With rev-vdW-DF2, we obtain for 2,2,6,6-tetramethyl-3,5-heptanedione (enol) adsorbed on Mo(110), with half a layer of O in threefold hollows (2×1) (adsorbed as the whole molecule, 0.55 per square nanometre) (remark: not checked against measurements; at best metastable, as a reacted form is lower in r2SCAN+rVV10) an adsorption energy E_ads (negative = exothermic) of -1.05 eV. Calculations on MeSO3H adsorbed on amorphous SiO2 with 4.1 F per nm² (adsorbed as the whole molecule, 0.69 per square nanometre) with rev-vdW-DF2//r2SCAN+rVV10 (remark: not checked against measurements; one small patch, and a learned potential made the glass; the surface is metastable, as it has a lower form) yield an adsorption energy E_ads (negative = exothermic) of -0.60 eV. Calculations on SiF4/Ti5Si3(0001) with mixed Si/Ti termination with rev-vdW-DF2 (remark: this method missed its lab check; the program warned about an electronic state) yield an E_ads (negative if bound) of -1.47 eV and a ΔEf (vs. HF(g), SiH4(g), H2(g)) of -6.62 eV. Calculations on CF2 adsorbed on Ru(0001)-(2×2)-O with 0.25 ML O in hcp hollows (adsorbed as the whole molecule, 0.99 per square nanometre) with vdW-DF2 (remark: not checked against measurements; at best metastable, as a reacted form is lower in r2SCAN+rVV10) yield an adsorption energy E_ads (negative = exothermic) of -1.94 eV. With rev-vdW-DF2//r2SCAN+rVV10, we obtain for WF6 adsorbed on the hydroxylated (110) surface of rutile SnO2 carrying 4.7 terminal and 4.7 bridging OH per nm² (adsorbed as the whole molecule, 0.78 per square nanometre) (remark: not checked against measurements; depends on the slab's thickness) an adsorption energy E_ads (negative = exothermic) of -0.22 eV. Calculations on C2H4 on fluorinated monoclinic HfO2(-111) with 18.3 F/nm² (adsorbed as the whole molecule, 0.76 per square nanometre) with RPBE-D3//r2SCAN+rVV10 (remark: not checked against measurements; the surface is metastable, as it has a lower form) yield an adsorption energy E_ads (negative = exothermic) of -0.29 eV. With rev-vdW-DF2, we obtain for Al(C2H5)2F adsorbate on Al-terminated γ-TiAl (110) (remark: this method missed its lab check) an E_ads (negative if bound) of -1.59 eV and a formation energy relative to Al(s), CH4(g), HF(g) and H2(g) of -0.08 eV. Calculations on hydrogen atom adsorbed on the clean (110) facet of In0.5Ga0.5As (coverage of 0.69 × 10¹⁴ cm⁻²) with RPBE-D3//r2SCAN+rVV10 (remark: the same calculation in r2SCAN+rVV10 missed its lab check; the alloy is an ordered stand-in) yield an adsorption energy E_ads (negative = exothermic) of -1.81 eV and an adsorption energy with respect to 1/2 H2(g) of 0.48 eV. With RPBE//rev-vdW-DF2, we obtain for AlHBr2 adsorbed on Al/Sc-terminated Al3Sc(111) (remark: the same calculation in rev-vdW-DF2 missed its lab check; some starts fell apart, so it may be short-lived) an E_ads (negative if bound) of -1.03 eV and a formation energy (reference species: Al(s), HBr(g), H2(g)) of -2.66 eV. With RPBE//rev-vdW-DF2, we obtain for MoOCl4 adsorbed on Si-terminated tetragonal MoSi2(112) precovered with 7.3 H per nm² (1.24 nm² cell) (remark: the same calculation in rev-vdW-DF2 missed its lab check on clean surfaces; the layer rearranges into a higher form than its reference, and a lower one may exist) an E_ads (negative if bound) of -0.61 eV. Calculations on atomic H adsorbed on TiN(111), with a full layer of F in the places of the next N (coverage of 1.08 × 10¹⁴ cm⁻²) with vdW-DF2 (remark: not checked against measurements; an idealized termination; a bond of the surface opens) yield an adsorption energy E_ads (negative = exothermic) of -1.46 eV and an adsorption energy with respect to 1/2 H2(g) of 0.99 eV. With rev-vdW-DF2, we obtain for atomic I adsorbed on Cu(111) (remark: this method missed its lab check) an E_ads (negative if bound) of -2.85 eV and a formation energy referenced to gas-phase HI and H2 of -1.72 eV.